DFT results

GaVO4 (Cmmm), at 10 GPa; DFT-PBEsol; computed band-gap energy 0.40 eV
FeMnCaP₂ (I-4m2); DFT-r2SCAN; computed band-gap energy 0.00 eV
Ni₃CoGeSi₃ (Pm), +3% isotropic strain within the (010) plane; WC; computed band-gap energy 0.00 eV
C5Si (P3m1), +1.5% biaxial strain in the (0001) plane; PBE+D3(BJ); computed band-gap energy 1.48 eV
rutile TiO₂, +3.6% biaxial strain in (001), no Poisson relaxation; GW (G₀W₀@PBE); computed band-gap energy 3.14 eV; vs lab value: unstrained TiO2 (rutile, P42/mnm): band gap 3.0 eV (direct)
zincblende NbN; AM05; computed band-gap energy 0.00 eV; vs lab value: NbN (phase not stated): band gap 0 eV (a metal, no gap)
cubic GaP, -2% isotropic strain within the (110) plane; PBEsol0; computed band-gap energy 2.46 eV; vs lab value: GaP (F-43m): band gap 2.25 eV (p-type)
ZnNiSe₂ (R-3m), -2.4% isotropic strain within the (0001) plane; DFT-PBEsol; computed band-gap energy 0.00 eV